We ran r²SCAN+rVV10 on a zirconium dopant on an aluminum site (ZrAl) in Rh2O3(II)-type aluminum(III) oxide (1 in 16) (remark: doubtful: the cell isn't fully relaxed) and found that its energy of substitution is 2.11 eV.
When the (110) facet of tetragonal Ca3Pd2Ag [P4/mmm] (10.0 Å film) is calculated with HISS, the work function φ is 2.97 eV.
When an antimony dopant on a tellurium site (SbTe) in cubic Be3ZnTe4 [P-43m] (1 in 32) is calculated with HSE06 (remark: doubtful: the cell isn't fully relaxed), the calculated widest gap in the density of states around E_F is 2.314 eV and the calculated energy separation between the highest filled and lowest empty states is 0.000 eV.
We ran r2SCAN on orthorhombic Ni4Zn3Ge [Fmmm] and found that its 589 nm reflectivity is 54.34 %, its optical constant n at 589 nm is 2.045, its optical constant k at λ = 589 nm is 2.940, its optical constant n at 193 nm is 1.834 and its optical constant k at λ = 193 nm is 2.263.
We ran HSE06 on the (100) surface of FePt8 [I4/mmm] (8.3 Å film) and found that its calculated energy band gap is 0.00 eV.
We ran r2SCAN on the (0001) facet of hexagonal BaMn3As3 [P6_3/m] (6.1 Å film) and found that its magnetization M is 1.81 μ_B/atom.
When a free-standing 2D crystal of monoclinic ZrTiSe4 [C2/m] (1 layer) is calculated with rVV10, the electronic density of states near the Fermi level (within about 0.2 eV) is 0.203 states/eV per atom.
We ran HSE06 on a neutral antimony vacancy (VSb) in tetragonal USbTe [P4/nmm] (24-atom cell, from the pure elements) (remark: doubtful: it includes the strain energy of another functional's geometry) and found that its formation energy E_f is 1.22 eV.
We ran r2SCAN on a bismuth dopant on a cobalt site (BiCo) in orthorhombic HfCoSi [Pnma] (1 in 8) and found that its lattice parameter a is 6.457 Å, its lattice constant b is 3.819 Å, its unit-cell edge length c is 7.246 Å, its mean dopant-site bond length (CN = 4) is 2.690 Å and its relative variation of the volume per atom is 4.731 %.
When Mg2Ga [P31m] is calculated with r2SCAN, the lattice parameter a is 7.762 Å and the unit-cell edge length c is 3.392 Å.
When a free-standing 2D crystal of CuC2NH2Br is calculated with PBEsol, the conduction band minimum below the vacuum level is 3.69 eV.
When GaAlBi2 [I-42d] is calculated with MS-B86bl, the calculated energy band gap is 0.00 eV.